Computed values

Compound	Functional	Formation energy per atom [eV per atom]
chalcopyrite copper aluminum telluride	r²SCAN+rVV10	-0.40